Relaxed structures from a DFT study of these cases:
- a Si dangling bond (backed by two O and one Si) with added S near the interface of SiO2 on Si(001) (model 2)
- a Si dangling bond (backed by two O and one Si) near the interface of SiO2 on Si(001) (model 2)

They can include metastable forms and reference structures, such as a clean host or a free molecule. Learned potentials proposed many of the starting structures, and made any amorphous part.

A periodic cell (H5O84SSi167, charge +1), relaxed in r2SCAN:
257
Lattice="12.1738 0 0 0 12.1738 0 0.0833 -0.0539 29.9199" pbc="T T T"
H 12.123 8.175 0.05
Si 9.066 6.949 0.209
Si 7.026 10.749 0.538
Si 4.1 5.248 0.672
O 7.851 7.937 0.657
Si 0.934 0.408 0.814
O 8.597 5.578 0.931
H 3.522 1.23 1.124
Si 10.058 3.01 1.09
O 3.858 6.8 1.058
Si 11.165 7.754 1.087
O 2.044 11.423 1.14
Si 4.907 1.76 1.222
Si 0.022 4.096 1.214
Si 10.908 11.645 1.254
Si 7.315 8.843 1.936
O 2.986 9.101 1.885
Si 6.146 0.055 2.212
Si 8.731 4.591 2.232
Si 1.132 2.335 2.294
Si 4.733 3.759 2.373
Si 3.538 7.651 2.414
Si 9.92 1.15 2.48
Si 12.055 6.066 2.459
Si 10.993 9.654 2.459
Si 2.512 10.565 2.452
Si 6.737 4.271 3.535
Si 5.588 7.999 3.504
Si 7.929 0.66 3.634
Si 9.032 9.187 3.616
Si 4.353 11.496 3.614
Si 2.954 3.003 3.68
Si 1.794 6.674 3.703
Si 10.274 5.457 3.819
Si 0.635 10.222 3.825
Si 11.647 1.812 3.872
Si 6.13 6.125 4.895
Si 3.678 1.162 4.975
Si 7.308 2.476 4.99
Si 2.391 4.837 5.05
Si 9.639 7.349 5.041
Si 4.939 9.712 5.014
Si 8.493 10.992 5.015
Si 0.049 12.105 5.126
Si 10.973 3.655 5.156
Si 1.222 8.429 5.165
Si 5.488 1.827 6.349
Si 4.291 5.477 6.306
Si 1.895 0.56 6.416
Si 9.113 3.032 6.424
Si 7.858 6.701 6.402
Si 11.501 7.886 6.43
Si 3.104 9.091 6.401
Si 6.706 10.357 6.403
Si 10.336 11.538 6.401
Si 0.618 4.268 6.485
Si 6.098 0.009 7.737
Si 4.883 3.657 7.715
Si 3.681 7.268 7.744
Si 9.742 1.192 7.76
Si 1.252 2.395 7.769
Si 8.504 4.871 7.765
Si 12.145 6.088 7.816
Si 7.281 8.527 7.766
Si 10.94 9.726 7.779
Si 2.485 10.916 7.772
Si 7.926 0.581 9.108
Si 11.588 1.775 9.118
Si 3.069 3.034 9.114
Si 6.69 4.247 9.124
Si 1.835 6.712 9.121
Si 5.467 7.912 9.13
Si 9.111 9.115 9.122
Si 0.624 10.329 9.112
Si 4.295 11.568 9.119
Si 10.324 5.458 9.155
Si 3.67 1.2 10.491
Si 7.296 2.387 10.463
Si 10.954 3.597 10.466
Si 2.443 4.87 10.456
Si 6.102 6.095 10.477
Si 9.731 7.314 10.49
Si 1.228 8.533 10.506
Si 4.872 9.751 10.488
Si 8.532 10.942 10.487
Si 12.2 12.13 10.509
Si 9.125 2.961 11.81
Si 0.61 4.246 11.797
Si 4.273 5.476 11.815
Si 6.701 10.361 11.835
Si 1.863 0.562 11.875
Si 5.491 1.789 11.86
Si 7.917 6.724 11.851
Si 11.55 7.935 11.855
Si 3.047 9.183 11.867
Si 10.368 11.497 11.868
Si 1.262 2.434 13.148
Si 8.512 4.822 13.095
Si 12.127 6.069 13.135
Si 3.68 7.327 13.138
Si 9.723 1.135 13.201
Si 4.911 3.651 13.171
Si 7.358 8.596 13.215
Si 10.99 9.72 13.325
Si 6.037 12.119 13.252
Si 2.43 10.94 13.352
Si 1.8 6.735 14.391
Si 11.605 1.79 14.451
Si 3.105 3.02 14.508
Si 6.745 4.269 14.523
Si 10.278 5.425 14.475
Si 5.523 7.938 14.494
Si 7.871 0.525 14.575
Si 9.146 9.151 14.702
Si 4.273 11.504 14.746
Si 0.605 10.34 14.779
Si 2.553 4.965 15.681
Si 7.402 2.442 15.84
Si 10.981 3.593 15.781
Si 6.359 6.198 15.816
Si 9.406 7.107 15.886
Si 12.172 0.148 16.022
Si 3.692 1.271 15.994
Si 1.151 8.341 15.996
Si 4.819 9.54 16.082
Si 8.523 11.005 16.123
O 7.863 6.668 16.461
Si 0.636 4.449 16.945
Si 4.224 6.024 17.017
Si 10.113 0.296 17.239
Si 5.596 2.001 17.225
Si 9.345 2.598 17.168
Si 11.491 7.25 17.153
Si 3.2 8.201 17.31
Si 1.813 0.904 17.371
Si 6.741 9.974 17.446
O 12.144 5.816 17.585
O 5.322 3.323 18.13
H 2.166 11.93 18.246
O 6.119 0.882 18.326
Si 1.479 2.997 18.537
O 9.052 3.32 18.643
O 11.338 7.947 18.61
Si 4.273 4.423 18.703
O 3.029 8.517 18.922
Si 5.923 11.583 18.896
O 2.898 3.632 19.079
O 10.013 10.139 19.058
Si 7.299 8.513 19.286
Si 10.543 11.636 19.365
O 8.809 7.92 19.463
Si 10.272 8.64 19.567
O 4.496 11.437 19.609
O 6.257 7.328 19.656
O 0.464 2.914 19.804
O 12.092 11.701 19.86
O 4.923 5.02 20.061
Si 8.854 3.129 20.234
O 7.074 11.492 20.265
O 7.873 1.836 20.491
Si 2.932 8.35 20.533
Si 5.374 6.422 20.709
O 9.66 12.09 20.675
O 2.326 0.072 20.836
O 10.268 2.775 20.923
O 8.183 4.401 20.974
O 1.427 7.956 20.962
O 10.96 8.712 21.014
S 6.981 9.894 21.034
Si 3.642 11.311 20.99
Si 8.194 0.388 21.083
O 4.045 7.282 21.068
Si 11.86 2.733 21.2
O 3.251 9.773 21.215
Si 0.75 12.112 21.205
O 0.14 1.304 21.802
O 11.697 6.396 21.804
Si 12.184 7.932 21.75
O 6.324 6.001 21.956
O 4.586 11.78 22.204
O 12.205 3.861 22.275
Si 7.316 4.756 22.318
O 0.655 10.96 22.302
H 7.902 0.206 22.5
O 6.539 3.398 22.754
Si 11.985 5.301 22.949
O 0.105 8.629 23.215
O 8.249 5.19 23.567
Si 12.213 10.209 23.584
O 1.152 5.766 23.695
Si 4.592 0.015 23.775
O 4.941 1.581 23.8
O 10.703 10.761 23.784
O 10.802 5.33 24.029
Si 6.098 2.642 24.126
O 3.13 11.884 24.387
Si 9.423 4.783 24.621
O 5.713 11.386 24.594
O 9.561 3.169 24.723
O 7.34 1.846 24.812
O 8.201 10.647 24.759
O 6.326 8.874 24.941
O 0.95 10.502 24.891
O 3.237 5.209 25
O 5.605 6.351 24.962
Si 9.722 11.096 25.032
O 5.506 3.752 25.118
O 9.665 0.538 25.231
Si 1.651 5.396 25.176
Si 6.724 10.386 25.345
Si 8.839 1.917 25.446
Si 4.735 5.101 25.517
Si 2.384 10.974 25.495
O 0.965 3.974 25.593
Si 6.048 7.602 25.885
O 3.311 9.706 25.876
O 9.182 5.449 26.074
O 1.28 6.619 26.176
O 10.303 10.171 26.217
O 2.921 2.481 26.517
O 7.382 7.253 26.725
O 0.456 1.553 26.807
Si 1.38 2.909 26.753
O 4.857 7.914 26.93
O 2.166 11.769 26.88
O 8.761 2.238 27.022
O 6.659 10.542 26.97
O 4.711 5.171 27.131
H 3.613 2.602 27.177
Si 8.268 6.023 27.282
Si 3.726 8.998 27.286
O 12.014 8.495 27.48
Si 1.088 7.424 27.575
Si 11.129 9.869 27.566
Si 0.906 0.231 27.666
O 7.288 4.815 27.759
O 12.014 11.203 27.832
O 2.42 8.293 27.92
O 5.419 2.917 28.08
O 1.154 3.686 28.135
Si 5.756 4.51 28.16
O 5.499 0.297 28.259
O 4.409 10.059 28.314
Si 5.826 10.87 28.357
O 9.279 0.153 28.487
Si 8.87 1.722 28.537
O 9.151 6.584 28.521
O 0.916 6.27 28.715
O 10.006 9.788 28.754
Si 5.855 1.676 29.043
O 1.272 0.741 29.162
O 7.45 1.821 29.295
Si 1.31 4.782 29.291
O 9.873 2.648 29.398
O 5.488 5.124 29.62
Si 9.391 11.095 29.578
O 2.878 4.72 29.753

A periodic cell (H5O84SSi167, net moment 1 μB), relaxed in r2SCAN:
257
Lattice="12.1738 0 0 0 12.1738 0 0.0833 -0.0539 29.9199" pbc="T T T"
H 12.126 8.183 0.057
Si 9.071 6.952 0.206
Si 7.025 10.749 0.536
Si 4.108 5.25 0.667
O 7.853 7.935 0.66
Si 0.935 0.409 0.814
O 8.606 5.577 0.926
H 3.528 1.232 1.12
Si 10.062 3.01 1.088
O 3.861 6.8 1.057
Si 11.166 7.757 1.091
O 2.045 11.423 1.143
Si 4.913 1.762 1.22
Si 0.025 4.099 1.219
Si 10.909 11.645 1.256
Si 7.316 8.844 1.937
O 2.986 9.101 1.886
Si 6.147 0.054 2.211
Si 8.734 4.592 2.23
Si 1.134 2.335 2.296
Si 4.736 3.76 2.37
Si 3.54 7.651 2.414
Si 9.921 1.152 2.48
Si 12.055 6.069 2.463
Si 10.993 9.657 2.464
Si 2.513 10.565 2.455
Si 6.739 4.274 3.533
Si 5.588 8.001 3.505
Si 7.93 0.662 3.634
Si 9.031 9.189 3.619
Si 4.353 11.497 3.615
Si 2.956 3.005 3.68
Si 1.795 6.676 3.705
Si 10.273 5.459 3.82
Si 0.635 10.223 3.828
Si 11.647 1.813 3.873
Si 6.129 6.127 4.896
Si 3.677 1.164 4.976
Si 7.308 2.478 4.989
Si 9.638 7.35 5.043
Si 4.938 9.714 5.015
Si 8.491 10.994 5.016
Si 2.391 4.838 5.051
Si 0.049 12.107 5.129
Si 10.972 3.655 5.157
Si 1.221 8.43 5.169
Si 4.291 5.479 6.309
Si 1.894 0.563 6.419
Si 5.487 1.83 6.35
Si 9.112 3.033 6.426
Si 7.856 6.703 6.404
Si 11.5 7.887 6.433
Si 3.102 9.094 6.404
Si 6.704 10.359 6.404
Si 10.335 11.539 6.403
Si 0.617 4.27 6.486
Si 6.095 0.011 7.739
Si 4.882 3.659 7.717
Si 3.679 7.271 7.747
Si 9.738 1.192 7.763
Si 1.25 2.398 7.773
Si 8.5 4.872 7.764
Si 12.142 6.088 7.818
Si 7.279 8.53 7.769
Si 10.937 9.728 7.781
Si 2.483 10.919 7.776
Si 7.92 0.583 9.113
Si 11.585 1.776 9.12
Si 3.068 3.037 9.117
Si 6.689 4.248 9.126
Si 1.832 6.714 9.123
Si 5.465 7.917 9.133
Si 9.108 9.12 9.126
Si 0.621 10.331 9.116
Si 4.293 11.571 9.123
Si 10.318 5.46 9.156
Si 3.668 1.203 10.495
Si 7.289 2.388 10.469
Si 10.942 3.596 10.465
Si 2.442 4.873 10.459
Si 6.101 6.098 10.477
Si 9.727 7.316 10.491
Si 1.225 8.534 10.509
Si 4.871 9.756 10.494
Si 8.526 10.945 10.493
Si 12.196 12.132 10.514
Si 9.116 2.957 11.818
Si 0.599 4.247 11.788
Si 4.275 5.481 11.817
Si 6.697 10.366 11.847
Si 1.861 0.564 11.879
Si 5.485 1.79 11.871
Si 7.912 6.73 11.852
Si 11.544 7.938 11.856
Si 3.045 9.185 11.868
Si 10.363 11.502 11.874
Si 1.246 2.44 13.14
Si 8.502 4.825 13.092
Si 12.122 6.067 13.13
Si 3.691 7.333 13.142
Si 9.71 1.131 13.218
Si 4.901 3.657 13.178
Si 7.353 8.598 13.224
Si 10.977 9.72 13.327
Si 6.035 12.125 13.269
Si 2.433 10.941 13.354
Si 1.804 6.731 14.375
Si 11.598 1.794 14.456
Si 3.077 3.038 14.5
Si 6.742 4.269 14.525
Si 10.271 5.425 14.467
Si 5.52 7.956 14.515
Si 7.869 0.512 14.608
Si 9.135 9.163 14.713
Si 0.598 10.345 14.766
Si 4.272 11.497 14.758
Si 2.538 4.978 15.697
Si 7.4 2.448 15.848
Si 10.969 3.6 15.782
Si 6.352 6.198 15.82
Si 9.403 7.109 15.876
Si 12.146 0.141 16.021
Si 3.658 1.282 15.958
Si 1.162 8.344 15.96
Si 4.864 9.559 16.128
Si 8.484 10.976 16.176
O 7.867 6.651 16.437
Si 0.604 4.487 16.961
Si 4.22 6.027 17.037
Si 11.493 7.294 17.123
Si 5.559 1.993 17.18
Si 9.348 2.606 17.191
Si 10.098 0.272 17.257
Si 1.79 0.907 17.346
Si 3.205 8.219 17.285
O 12.121 5.86 17.612
Si 6.744 9.945 17.584
O 5.306 3.324 18.081
O 6.035 0.841 18.214
H 2.158 11.95 18.236
Si 1.449 2.992 18.515
O 11.358 8.134 18.5
O 9.135 3.385 18.647
Si 4.259 4.391 18.706
O 2.986 8.544 18.883
O 2.88 3.595 19.039
Si 5.997 11.618 19.009
O 9.873 10.163 19.202
O 8.858 7.804 19.332
Si 7.299 8.344 19.375
Si 10.475 11.65 19.415
O 6.295 7.045 19.47
Si 10.241 8.637 19.534
O 4.504 11.426 19.61
O 0.466 2.904 19.802
O 12.046 11.663 19.866
O 4.868 4.914 20.109
Si 8.9 3.232 20.247
O 7.056 11.744 20.242
O 7.884 2.005 20.506
Si 2.941 8.337 20.492
Si 5.38 6.349 20.643
O 9.641 0.091 20.665
O 2.31 0.036 20.806
O 1.446 7.911 20.941
Si 8.117 0.498 21.034
O 10.305 2.905 20.971
O 8.239 4.522 20.976
O 4.072 7.261 20.955
O 10.964 8.626 20.968
Si 3.643 11.286 20.968
Si 11.887 2.738 21.213
O 3.239 9.748 21.203
Si 0.737 12.089 21.183
S 6.981 9.29 21.258
Si 12.197 7.888 21.715
O 0.135 1.287 21.784
O 11.735 6.344 21.789
O 6.296 5.997 21.944
O 4.543 11.751 22.218
O 0.14 3.827 22.309
Si 7.337 4.797 22.311
O 0.655 10.95 22.299
H 7.914 0.367 22.477
O 6.592 3.418 22.754
Si 12.022 5.271 22.948
O 0.104 8.604 23.178
O 8.249 5.233 23.584
Si 12.219 10.18 23.563
O 1.161 5.78 23.718
Si 4.59 0.018 23.766
O 4.96 1.584 23.765
O 10.712 10.734 23.789
O 10.82 5.296 24.012
Si 6.118 2.643 24.099
O 3.134 11.912 24.417
Si 9.429 4.79 24.61
O 5.704 11.398 24.61
O 9.547 3.175 24.719
O 7.335 1.843 24.827
O 8.203 10.651 24.768
O 0.965 10.466 24.873
O 3.245 5.209 25.019
O 5.613 6.356 24.96
O 6.324 8.881 24.951
Si 9.727 11.093 25.021
O 5.505 3.746 25.097
O 9.676 0.537 25.224
Si 1.66 5.398 25.191
Si 6.723 10.397 25.339
Si 8.84 1.912 25.435
Si 4.752 5.099 25.506
Si 2.384 10.967 25.486
O 0.982 3.972 25.609
Si 6.053 7.606 25.885
O 3.321 9.705 25.875
O 9.208 5.457 26.073
O 1.287 6.617 26.196
O 10.301 10.177 26.223
O 2.917 2.441 26.567
O 7.388 7.25 26.725
O 0.453 1.552 26.816
Si 1.382 2.905 26.768
O 4.864 7.912 26.937
O 2.145 11.743 26.881
O 8.776 2.231 27.017
O 6.665 10.547 26.971
O 4.735 5.166 27.123
H 3.631 2.658 27.177
Si 8.285 6.026 27.274
Si 3.733 8.999 27.283
O 12.018 8.5 27.492
Si 1.094 7.431 27.585
Si 11.125 9.871 27.567
Si 0.901 0.226 27.669
O 7.312 4.816 27.764
O 2.427 8.299 27.927
O 12.001 11.208 27.851
O 5.435 2.922 28.082
O 1.144 3.691 28.146
Si 5.777 4.514 28.156
O 5.502 0.299 28.264
O 4.414 10.061 28.316
Si 5.83 10.872 28.351
O 9.283 0.15 28.491
Si 8.879 1.719 28.531
O 9.161 6.592 28.519
O 0.922 6.279 28.731
O 10.002 9.782 28.76
Si 5.865 1.678 29.042
O 1.275 0.739 29.164
O 7.46 1.821 29.294
Si 1.313 4.788 29.297
O 9.882 2.645 29.397
O 5.497 5.129 29.616
Si 9.391 11.091 29.58
O 2.885 4.721 29.749

A periodic cell (H5O84SSi167, charge +1, net moment 2 μB), relaxed in r2SCAN:
257
Lattice="12.1738 0 0 0 12.1738 0 0.0833 -0.0539 29.9199" pbc="T T T"
H 12.132 8.174 0.063
Si 9.07 6.939 0.203
Si 7.019 10.74 0.529
Si 4.111 5.242 0.665
O 7.856 7.924 0.666
Si 0.933 0.398 0.812
O 8.606 5.566 0.929
H 3.525 1.225 1.121
Si 10.063 2.998 1.087
O 3.87 6.792 1.067
Si 11.165 7.745 1.088
Si 4.911 1.752 1.214
Si 0.027 4.086 1.212
O 2.039 11.411 1.152
Si 10.905 11.634 1.256
Si 7.314 8.838 1.93
O 2.98 9.088 1.901
Si 6.145 0.043 2.207
Si 8.735 4.58 2.228
Si 1.133 2.324 2.295
Si 4.738 3.749 2.367
Si 3.541 7.639 2.419
Si 9.918 1.138 2.482
Si 12.055 6.056 2.459
Si 10.987 9.643 2.462
Si 2.509 10.555 2.46
Si 6.738 4.261 3.533
Si 5.592 7.991 3.515
Si 7.926 0.651 3.636
Si 9.025 9.179 3.625
Si 4.355 11.489 3.618
Si 2.958 2.994 3.676
Si 1.79 6.659 3.709
Si 10.274 5.447 3.821
Si 0.624 10.212 3.834
Si 11.646 1.804 3.872
Si 6.131 6.114 4.897
Si 3.677 1.153 4.978
Si 7.307 2.467 4.991
Si 9.637 7.337 5.041
Si 4.936 9.703 5.017
Si 8.486 10.983 5.02
Si 2.396 4.822 5.052
Si 0.042 12.096 5.132
Si 10.974 3.645 5.159
Si 1.221 8.416 5.168
Si 4.29 5.47 6.311
Si 1.893 0.557 6.418
Si 5.487 1.822 6.352
Si 9.11 3.026 6.425
Si 7.852 6.695 6.41
Si 11.492 7.878 6.437
Si 3.097 9.085 6.409
Si 6.701 10.353 6.412
Si 10.331 11.531 6.41
Si 0.617 4.262 6.488
Si 6.09 0.003 7.746
Si 4.884 3.65 7.718
Si 3.679 7.259 7.748
Si 9.735 1.186 7.766
Si 1.252 2.389 7.774
Si 8.503 4.864 7.765
Si 12.147 6.08 7.818
Si 7.276 8.521 7.771
Si 10.935 9.716 7.786
Si 2.478 10.908 7.778
Si 7.918 0.579 9.116
Si 11.584 1.772 9.118
Si 3.069 3.033 9.117
Si 6.685 4.244 9.127
Si 1.828 6.711 9.126
Si 5.456 7.912 9.138
Si 9.102 9.115 9.133
Si 0.619 10.326 9.121
Si 4.287 11.568 9.127
Si 10.314 5.456 9.156
Si 3.666 1.199 10.497
Si 7.287 2.386 10.468
Si 10.946 3.592 10.463
Si 2.443 4.868 10.457
Si 6.102 6.094 10.476
Si 9.728 7.309 10.494
Si 1.223 8.527 10.514
Si 4.865 9.747 10.5
Si 8.523 10.94 10.497
Si 12.193 12.127 10.514
Si 9.114 2.957 11.816
Si 0.597 4.248 11.787
Si 4.269 5.482 11.817
Si 6.692 10.366 11.849
Si 1.859 0.564 11.878
Si 5.484 1.79 11.872
Si 7.904 6.73 11.855
Si 11.539 7.94 11.86
Si 3.036 9.185 11.876
Si 10.363 11.501 11.874
Si 1.246 2.439 13.138
Si 8.503 4.824 13.09
Si 12.121 6.065 13.129
Si 3.692 7.329 13.147
Si 9.711 1.13 13.214
Si 4.903 3.659 13.174
Si 7.354 8.597 13.227
Si 10.975 9.72 13.33
Si 6.034 12.124 13.269
Si 2.429 10.943 13.357
Si 1.794 6.737 14.377
Si 11.596 1.796 14.454
Si 3.075 3.04 14.499
Si 6.736 4.271 14.527
Si 10.267 5.429 14.466
Si 5.516 7.962 14.518
Si 7.871 0.513 14.607
Si 9.134 9.168 14.716
Si 0.595 10.351 14.769
Si 4.272 11.5 14.758
Si 2.548 4.984 15.693
Si 7.405 2.449 15.843
Si 10.97 3.604 15.776
Si 6.355 6.202 15.821
Si 9.404 7.113 15.879
Si 12.143 0.144 16.023
Si 3.66 1.283 15.957
Si 1.16 8.35 15.964
Si 4.864 9.566 16.131
Si 8.483 10.98 16.18
O 7.868 6.653 16.435
Si 0.606 4.487 16.955
Si 4.219 6.034 17.037
Si 11.493 7.296 17.126
Si 5.564 1.995 17.182
Si 9.349 2.61 17.192
Si 10.098 0.276 17.263
Si 1.791 0.908 17.345
Si 3.205 8.226 17.288
O 12.127 5.861 17.602
Si 6.745 9.949 17.586
O 5.316 3.335 18.068
O 6.034 0.844 18.214
H 2.164 11.953 18.233
Si 1.454 2.993 18.515
O 11.358 8.128 18.504
O 9.131 3.394 18.64
Si 4.266 4.392 18.704
O 2.988 8.545 18.883
O 2.889 3.592 19.026
Si 5.995 11.62 19.012
O 9.877 10.163 19.19
O 8.859 7.806 19.331
Si 7.301 8.345 19.377
Si 10.477 11.648 19.422
O 6.294 7.051 19.471
Si 10.243 8.639 19.538
O 4.503 11.425 19.608
O 0.468 2.91 19.794
O 12.049 11.664 19.863
O 4.872 4.917 20.104
Si 8.899 3.233 20.243
O 7.058 11.74 20.24
O 7.887 2.001 20.49
Si 2.939 8.338 20.495
Si 5.382 6.351 20.647
O 9.64 0.084 20.67
O 2.311 0.037 20.8
O 1.444 7.911 20.936
Si 8.117 0.499 21.035
O 10.307 2.901 20.956
O 8.237 4.519 20.975
O 4.072 7.261 20.953
O 10.965 8.633 20.97
Si 3.643 11.287 20.97
Si 11.888 2.74 21.208
O 3.238 9.749 21.202
Si 0.74 12.09 21.183
S 6.984 9.301 21.256
Si 12.197 7.89 21.717
O 0.137 1.29 21.776
O 11.731 6.347 21.789
O 6.299 5.997 21.943
O 4.544 11.75 22.217
O 0.138 3.831 22.301
Si 7.338 4.794 22.313
O 0.655 10.953 22.299
H 7.908 0.377 22.478
O 6.591 3.415 22.753
Si 12.021 5.272 22.947
O 0.109 8.605 23.178
O 8.25 5.229 23.584
Si 12.22 10.181 23.564
O 1.162 5.777 23.716
Si 4.589 0.016 23.766
O 4.959 1.582 23.765
O 10.712 10.732 23.788
O 10.821 5.293 24.011
Si 6.118 2.639 24.099
O 3.134 11.908 24.418
Si 9.431 4.786 24.609
O 5.704 11.394 24.609
O 9.549 3.171 24.722
O 7.335 1.839 24.825
O 8.204 10.647 24.765
O 6.324 8.876 24.948
O 0.963 10.466 24.875
O 3.245 5.203 25.018
O 5.615 6.35 24.96
Si 9.727 11.09 25.02
O 5.508 3.742 25.1
O 9.676 0.533 25.227
Si 1.66 5.391 25.187
Si 6.723 10.392 25.334
Si 8.84 1.908 25.434
Si 4.752 5.095 25.504
Si 2.385 10.963 25.486
O 0.981 3.965 25.606
Si 6.054 7.601 25.883
O 3.319 9.698 25.874
O 9.21 5.453 26.072
O 1.286 6.607 26.196
O 10.3 10.173 26.224
O 2.917 2.425 26.559
O 7.388 7.247 26.726
O 0.453 1.545 26.818
Si 1.385 2.896 26.762
O 4.865 7.906 26.936
O 2.146 11.734 26.885
O 8.772 2.224 27.019
O 6.665 10.542 26.969
O 4.733 5.161 27.123
H 3.635 2.658 27.156
Si 8.285 6.021 27.269
Si 3.732 8.991 27.279
O 12.018 8.493 27.494
Si 1.095 7.424 27.582
Si 11.127 9.864 27.565
Si 0.902 0.218 27.667
O 7.313 4.812 27.764
O 2.427 8.29 27.927
O 11.999 11.202 27.857
O 5.437 2.917 28.082
O 1.155 3.682 28.142
Si 5.778 4.51 28.152
O 5.499 0.292 28.264
O 4.411 10.052 28.316
Si 5.824 10.865 28.341
O 9.282 0.14 28.493
Si 8.876 1.71 28.529
O 9.161 6.584 28.52
O 0.922 6.273 28.733
O 10.004 9.771 28.761
Si 5.866 1.671 29.036
O 1.274 0.729 29.167
O 7.459 1.808 29.298
Si 1.316 4.782 29.289
O 9.88 2.632 29.401
O 5.498 5.121 29.616
Si 9.39 11.079 29.574
O 2.883 4.717 29.759
